Calculated properties

tarapacaite (potassium chromate), neutral missing K atom, 4c position, (x, y, z) = (0.34, 0.25, 0.92), potassium-rich environment | DFT-r2SCAN | formation energy: 5.46 eV